{"formula": "As at the Σ5 symmetric tilt grain boundary with [001] tilt axis and (210) GB plane in bcc Mo", "case": "one impurity atom per 0.89 nm²", "xc": "DFT-PBEsol", "remark": "only its sign in r2SCAN was checked against measurements", "Rice-Wang strengthening energy per solute atom (positive = strengthening, negative = embrittling), solute in its most stable site on either fracture surface [eV]": -1.75}
{"formula": "amorphous In-Zn-O with In:Zn = 1:3", "case": "O atom (bonded to 4 Zn at 1.98 to 2.11 Å), defect-free quenched configuration #5", "xc": "HSE06 on r²SCAN geometries", "remark": "such values missed their lab check; a learned potential made the glass", "¹⁷O NMR quadrupolar coupling parameter C_Q [MHz]": -2.23}
{"formula": "adsorbate-free Al(100)", "case": "one impact of a neutral 50 eV Ar atom, normal incidence, aimed 0.1 Å from the topmost Al atom, impact parameters 0.10 Å to top-layer Al and 1.90 Å to Al lying 2.1 Å below the top, slab temperature 0 K, at maximum force on the projectile", "xc": "r²SCAN molecular dynamics", "remark": "the slab is thin for this impact; one trajectory, not a mean", "instantaneous penetration depth of the projectile from the topmost host atom (negative above it) [Å]": -1.16}
{"formula": "clean m-HfO2(001)", "case": "C atom (in C3H10NSi; bonded to 3 H and Si; one of 3 alike) of reacted SiMe3(NHSiMe3) (split into C3H10NSi (on Hf) and C3H9Si (on O)), surface coverage 0.95 nm⁻²", "xc": "r²SCAN ΔSCF on r²SCAN+rVV10 geometries", "remark": "its lab check passed, but had no case like this; the surface is metastable, as it has a lower form; other products may be lower", "C 1s core ionization energy (relative to the vacuum level of the surface with no adsorbate, calibrated using one experimental peak) [eV]": 289.08}
{"formula": "Si2 Ti1", "sg": "Fddd", "case": "solute Re atoms, chemical-potential range limited by precipitation of the pure elements or by vacancies forming spontaneously, without other compounds as competing phases", "xc": "PBEsol on r²SCAN geometries", "remark": "not checked against measurements", "activation energy for interstitial diffusion at equilibrium under Ti-rich conditions, referenced to the most stable site [eV]": 3.69, "activation energy for interstitial diffusion at equilibrium under Si-rich conditions, referenced to the most stable site [eV]": 5.70}
{"formula": "a-InGaZnO4 (cooling rate 270 K/ps)", "case": "Ga atom (neighbours O at 1.89, 1.89 and 1.94 Å; nearest metal In at 2.99 Å; 1.88 Å from the defect) with the most spin in its sphere at an O vacancy holding one H (charge 0; as H on metal; the missing O was bonded to 2 In and 1 Ga; nearest metals Ga at 1.9 Å, In at 2.3 Å, Zn at 2.7 Å, In at 2.7 Å and In at 3.6 Å)", "xc": "HSE06 on r²SCAN geometries", "remark": "a learned potential made the glass; it may ionize in a larger cell; this form is never the stable one in HSE06", "Ns↑ − Ns↓ in the atom's PAW sphere [electrons]": 0.216, "spin-up minus spin-down p occupancy of the atom's PAW sphere [electrons]": 0.133, "local d spin magnetization in the PAW sphere [electrons]": -0.002}
{"formula": "amorphous In-Ga-O with In:Ga = 1:1", "case": "Ga atom (bonded to 4 O; 3.99 Å from the defect) at an O vacancy holding one H (charge +1; as H on metal; the missing O was bonded to 3 In and 1 Ga; nearest metals Ga at 1.9 Å, In at 2.3 Å, In at 2.6 Å, In at 2.7 Å and Ga at 3.6 Å)", "xc": "DFT (r2SCAN)", "remark": "not checked against measurements; a learned potential made the glass; without the cell's charged background, about 0.2 eV higher per unit of positive charge; with the core hole its sign may differ", "Ga 1s XPS binding energy shift (initial-state approximation) referenced to the mean of all Ga sites in the defect-free film [eV]": 0.45, "defect-induced initial-state shift in the Ga 1s binding energy of the same atom [eV]": 0.12}
{"formula": "zinc-blende BP", "case": "fluorine on the phosphorus site (FP), charge state -1, 1 unpaired electron, off-center F, free-carrier scattering neglected, defect concentration 1×10²⁰ cm⁻³", "xc": "PBEsol (partly with r²SCAN force constants) + T-matrix and Boltzmann transport", "remark": "the same calculation in r2SCAN missed its lab check on dopants that give free carriers; leaves out scattering by the defect's spin or reorientation; from a small supercell, whose images affect the defect strongly", "average rate of phonon scattering by defects at 1.5 THz [ns⁻¹]": 0.33, "average rate of phonon scattering by defects at 2 THz [ns⁻¹]": 1.1, "average rate of phonon scattering by defects at 3 THz [ns⁻¹]": 8.6, "average rate of phonon scattering by defects at 4 THz [ns⁻¹]": 160, "average rate of phonon scattering by defects at 6 THz [ns⁻¹]": 140, "average rate of phonon scattering by defects at 8 THz [ns⁻¹]": 140}
{"formula": "the gas-phase abstraction Sc(MeCp)3 + CH3 → Sc(cyclo[C(CH2)CHCHCHCH])(MeCp)2 + CH4", "xc": "ωB97M-V//ωB97X-D3(BJ)", "remark": "this method missed its lab check on activation energies", "enthalpy of the doublet transition state relative to the separated reactants at 298 K [kJ/mol]": 37.9}
{"formula": "additional O atom in a-Ti42C17N41", "case": "saddle point that sets the percolation threshold energy in one cell, nearby Ti at 1.85, 2.02 and 2.12 Å, not ZPE-corrected", "xc": "PBEsol on rescaled r²SCAN geometries", "remark": "not checked against measurements; a most stable site has a host atom moved to another place, and a lower one may have been missed; an unconverged hop may be higher; for H in metallic glasses such barriers are mostly above the measured ones; a learned potential made the glass", "activation energy for diffusion [eV]": 3.99}
{"formula": "aqueous equilibrium [Ag(H2O)4]⁺ + C10H12N2O8⁴⁻ ⇌ [Ag(C10H12N2O8)(H2O)]³⁻ + 3 H2O", "case": "ligand, in any protonation state: ethylenediaminetetraacetate", "xc": "ωB97M-V/SMD//B3LYP-D4 with 12 explicit outer waters", "remark": "this method missed its lab check; the method's mean absolute error on like measurements is 2.5 log units", "common logarithm of the equilibrium binding constant at 25 °C": 16.6, "ΔrG° at 25 °C [kJ/mol]": -94.9}
{"formula": "hydrogenated amorphous Si network (H12Si108) in which 10% of the atoms are H", "case": "reaction Si-Si + CH3OH → Si-OCH3 + H-Si of one molecule with one Si-Si bond, one typical bond, r = 2.36 Å, CN = 4 for the attacked Si and 4 for the leaving Si, all neighbors Si, leaving-atom angles to the bond 88°/102°/111°", "xc": "r²SCAN+rVV10", "remark": "barely checked against measurements; a learned potential made the glass; some cells of the glass have a lower form; probably about 0.2 eV too low, to judge by coupled cluster on molecules; the highest of 3 saddles", "ETS (vs. free gas + empty glass) [eV]": 2.95}
{"formula": "N3 Nb4", "sg": "I4/mmm", "case": "vacancy-mediated migration of indium, replacing niobium, with a niobium-site vacancy as its partner", "xc": "DFT (r2SCAN)", "Bader atomic charge of indium in the transition-state configuration [e]": 1.07, "In magnetic moment at the saddle point [Bohr magnetons]": 0, "relaxation volume at the saddle point [Å^3]": 1.4, "minimum In-N distance at the transition state [Å]": 2.27, "minimum In-Nb distance at the transition state [Å]": 2.85}
{"formula": "gas-phase ligand exchange AlHF2 + AlH3 → 2 AlH2F", "xc": "collision-limit rate theory on CCSD(T)//ωB97X-D3(BJ)", "remark": "not checked against measurements; no saddle was found, and the real rate may be far lower; the pair may be trapped as a complex", "log10 of an upper bound on the high-pressure-limit rate coefficient in cm³ molecule⁻¹ s⁻¹ at 100 °C": -9.4, "log10 of an upper bound on the high-pressure-limit rate coefficient in cm³ molecule⁻¹ s⁻¹ at 200 °C": -9.4, "log10 of an upper bound on the high-pressure-limit rate coefficient in cm³ molecule⁻¹ s⁻¹ at 300 °C": -9.4, "log10 of an upper bound on the high-pressure-limit rate coefficient in cm³ molecule⁻¹ s⁻¹ at 400 °C": -9.3}
{"formula": "a shorted capacitor of polar (Pca21) Hf0.5Zr0.5O2 (001) between Rh(110) electrodes", "case": "8 cation planes thick, ordered alloy, fcc Rh strained to fit the film, abrupt single-domain model, polarization counted from cubic fluorite, polarized from bottom to top, with one O moved from the film's outermost layer into the electrode at the bottom interface, one per 79 Å², neutral cell", "xc": "r²SCAN+rVV10", "remark": "not checked against measurements; an electrode reconstructed; the defect may be spread over several sites", "Bader electron transfer ΔN (defect → bottom-electrode atoms)": 0.00}
{"formula": "a free-standing (001) film of 2 cation layers cut from tetragonal (P42/nmc) Hf0.5Zr0.5O2", "case": "indexed on a 3.6 × 3.6 × 5.2 Å cell, Hf and Zr in alternate planes, with 2 H2O taken up on each face per 26 Å² cell", "xc": "one-shot HSE06 on r²SCAN+rVV10 orbitals and geometries", "remark": "not checked against measurements; it may have no barrier to the lower form; sensitive to the arrangement of H; only metastable; the k-mesh can miss a band edge", "electron affinity from the bulk band edge for the surface with the higher vacuum level [eV]": 0.64, "electron affinity from the bulk CBM at the surface with the lower vacuum level [eV]": 0.14}
{"formula": "Ru(0001) surface with a (2×2) overlayer of O in hcp hollows at 0.25 ML coverage", "case": "band of the C-H stretch of CH bonded to two C and Pt (the lower in wavenumber of 2 such; one mode per cell) at the reacting site after the step Pt(MeCp)Me3 → Pt(MeCp)Me2* + Me*, 1.0 nm² supercell", "xc": "rev-vdW-DF2", "remark": "such values missed their lab check in r2SCAN+rVV10; the product may have lower forms", "ν̃_harm [cm-1]": 2931}
{"formula": "SnCl4 + CH3CH(CH3)OH → Sn(CH3CH(CH3)O)Cl3 + HCl (protonolysis, gas phase)", "xc": "ωB97M-V//ωB97X-D3(BJ)", "Eckart tunneling correction factor for the highest transition state at 100 °C": 1, "Eckart tunneling correction factor for the highest transition state at 200 °C": 1, "Eckart tunneling correction factor for the highest transition state at 300 °C": 1, "Eckart tunneling correction factor for the highest transition state at 400 °C": 1}
{"formula": "CH3OH(ads) → CH2OH(ads) + H(ads) on Ir(211) at a CO precoverage of 9.1 nm⁻²", "case": "1.09 nm² surface supercell", "xc": "RPBE//rev-vdW-DF2", "remark": "the reactant is unbound in this method, so this means little", "activation energy from the adsorbed reactant [eV]": 1.17}
{"formula": "2H-MoTe2 (P63/mmc) with Ti on 4.17% of the Mo sites (5.4×10²⁰ cm⁻³)", "case": "bulk layered crystal, periodic array of neutral dopants, at the undoped r2SCAN+rVV10 lattice, site symmetry mm2, no spin-orbit coupling", "xc": "LAK on r²SCAN+rVV10 geometries", "remark": "not checked against measurements; another form is close in energy, and other methods may prefer it", "EC,K − E_CBM (undoped host) [eV]": 0.172, "Δ(E_K − E_CBM) of the conduction valley at K on doping [eV]": 0.012, "depth of the valence valley at K below the valence band edge in the undoped host [eV]": 0.025, "change in the K-point valence valley depth below the VBM due to doping [eV]": -0.022}
{"formula": "(Bi, Sc) co-substituted perovskite BaTiO3 (2 Bi on Ba sites and 2 Sc on Ti sites per 8 formula units)", "case": "one quasirandom supercell, unstressed, monoclinic Cm, pseudocubic a ≤ b ≤ c, single domain at T = 0 K under constant strain", "xc": "r²SCAN+rVV10 with PBEsol's Born charges and ε∞", "remark": "this method missed its lab check; the cell is polar, so this may be a frozen ferroelectric's response", "ΔD/(ε0 ΔE) along b between E = ±1 MV/cm": 71.7, "induced polarisation along the b axis at 1 MV/cm, in the stiffer sense [μC/cm²]": 6.09, "energy storage density at 1 MV/cm along b, in the stiffer direction [J/cm³]": 3.04, "induced polarisation along the b axis at 1 MV/cm (softer polarity) [μC/cm²]": 6.43, "charged energy density for a b-axis field of 1 MV/cm with the dielectrically softer polarity [J/cm³]": 3.22}
{"formula": "the gas-phase ligand exchange RuCl4 + Al(C2H5)3 → Ru(C2H5)Cl3 + Al(C2H5)2Cl", "xc": "ωB97M-V//ωB97X-D3(BJ)", "remark": "not checked against measurements; a ground state's spin is unsure", "reaction enthalpy ΔHr (298 K) [kJ/mol]": -164.9, "reaction Gibbs energy ΔrG at 100 °C and 1 bar [kJ/mol]": -170.7, "reaction Gibbs energy ΔrG at 200 °C and 1 bar [kJ/mol]": -172.7, "reaction Gibbs energy ΔrG at 300 °C and 1 bar [kJ/mol]": -174.8, "reaction Gibbs energy ΔrG at 400 °C and 1 bar [kJ/mol]": -176.9}
{"formula": "wurtzite ZnO", "case": "indium on the zinc site neighboring nitrogen on the oxygen site (InZn–NO), charge +1, spin 1/2, about C1 symmetry, nucleus: N with 3 Zn at 1.98 to 2.12 Å and 1 In at 2.07 Å, part of the defect and with the most spin", "xc": "hybrid DFT (HSE06)", "isotropic hyperfine parameter A_iso of ¹⁴N [MHz]": 18.7, "nitrogen-14 anisotropic hyperfine parameter (A∥ − a)/2 [MHz]": 32.2, "CQ(¹⁴N) [MHz]": 5.27, "asymmetry of the EFG tensor": 0.30, "spin density integrated over the atom's Voronoi cell [electrons]": 0.703, "Ns↑ − Ns↓ in the atom's PAW sphere [electrons]": 0.016}
{"formula": "amorphous multicomponent oxide with In, Ga and Zn cations in a mole ratio of 3:2:1", "case": "O atom (bonded to 1 In, 1 Ga and 2 Zn; 2.51 Å from the defect) at interstitial H (charge -1; as H on metal; nearest metals Zn at 1.7 Å, In at 2.0 Å, Ga at 3.0 Å, In at 3.3 Å and Zn at 3.4 Å)", "xc": "DFT (r2SCAN)", "remark": "such values missed their lab check; a learned potential made the glass; usually not the lowest form at this charge; includes a lasting rearrangement of the glass", "¹⁷O NMR quadrupolar coupling parameter C_Q [MHz]": -3.44, "asymmetry ηQ of the quadrupole coupling tensor": 0.67}
{"formula": "bare a-Al2O3", "case": "etch step *AlBr2 + HBr(g) → *AlBr2-Br + H (on 1 Br) (HBr splitting its H-Br bond; once the site has reacted with 2 HBr), initial Al coordination: O at 1.70, O at 1.78, O at 1.83, Br at 2.29 Å, lateral cell area 1.11 nm²", "xc": "r²SCAN+rVV10", "remark": "one patch of a glass that a learned potential made; the product is barely a minimum; the reference surface relaxed to a lower form; the site starts with other ligands than the equation's; charges from the smooth valence density", "q_Bader summed over the atoms from the gas (adsorbed product state) [e]": -0.39}
{"formula": "p(2×2)-reconstructed Ge(100) slab (initially adsorbate-free, tilted dimers) with Cl added at a surface density of 12.5 nm⁻²", "case": "recoil ejection of GeCl2 from the surface, GeCl2 with 2 Ge-Ge bonds to the surface given 3.313 eV of translational energy straight out along the normal, its Ge starting 1.46 Å under the highest atom, single run in a 1.28 nm² cell at 0 K", "xc": "r²SCAN molecular dynamics", "potential energy change ΔV at 386.46 fs along the trajectory [eV]": 2.65, "potential energy change ΔV at 493.64 fs along the trajectory [eV]": 2.39, "potential energy change ΔV at 605.27 fs along the trajectory [eV]": 2.48}
{"formula": "zinc-blende CdTe", "sg": "F-43m", "case": "yttrium on the cadmium site (YCd)", "xc": "hybrid DFT (HSE06)", "remark": "this method missed its lab check", "highest stable charge state [e]": 1, "minimum stable charge state [e]": 0.00}
{"formula": "third transition state (TS3) in the mechanism by which H3PO4 breaks the Zr–O bond of Zr(OH)3-OZr(OH)3 (a cluster representing ZrO2) in water", "case": "1 further explicit water, etchant at 1 mol/L, a path on which the metal first binds the new group; at this point: Zr-O forms", "xc": "ωB97M-V/SMD//B3LYP-D4", "Wiberg bond order (WBO) of the zirconium–oxygen bond to the leaving group": 0.51, "central Zr atomic charge (IAO) [e]": 1.81, "leaving O atom charge (IAO) [e]": -0.79, "Wiberg bond index of the forming Zr–O bond": 0.06}
{"formula": "(111) SrF2", "case": "reaction Sr* + 2 F* + 2 iPrOH(g) → Sr vacancy + Sr(OiPr)2(g) + 2 HF(g) at a top Sr atom (originally bonded to 7 F), surface unit cell of 1.29 nm²", "xc": "ωB97M-V//r²SCAN+rVV10", "remark": "r2SCAN+rVV10 missed its lab check on which materials etch", "net reaction energy per atom removed [eV]": 8.25}
{"formula": "amorphous SiO2 with an amorphous Al2O3 overlayer", "case": "O atom (bonded to 2 Si at 1.57 to 1.78 Å with an angle of 152°; 2.3 Å from the defect's centre; 5.6 Å into the amorphous SiO2 from the interface) at interstitial H (charge -1; 4.5 Å into the amorphous SiO2 from the interface) in a stack", "xc": "hybrid DFT (HSE06)", "remark": "one small model of the interface", "ground-state intrinsic atomic orbital charge q_IAO of O [e]": -0.96}
{"formula": "individual rhenium atom on otherwise adsorbate-free W2N(001) with a tetragonal β-Mo2N-type lattice", "xc": "rev-vdW-DF2", "remark": "the same calculation in r2SCAN+rVV10 missed its lab check on barriers; the adatom is metastable, as it's lower once it enters or rearranges the surface; functionals disagree on its spin; the surface is metastable, as it has a lower form", "lowest hopping diffusion barrier [eV]": 1.416}
{"formula": "amorphous SiO2 with a monoclinic HfO2(001) overlayer", "case": "Hf atom (bonded to 5 O at 1.97 to 2.20 Å; 2.0 Å from the defect's centre; 1.8 Å into the monoclinic HfO2 from the interface) at an O vacancy (charge -2; 3.5 Å into the monoclinic HfO2 from the interface) in a stack", "xc": "PBEsol ΔSCF on HSE06 geometries", "remark": "atoms' shifts narrowly missed their lab check; one small model of the interface; the frozen core made Hf's shifts 21% too large in test molecules", "Hf 4f CLS vs. the same atom with the defect absent [eV]": -1.91, "Hf 4f core-level shift in the initial-state approximation, with respect to the same atom in the absence of the defect [eV]": -1.10, "final-state component of the Hf 4f CLS vs. the same atom in the defect-free cell [eV]": -0.81}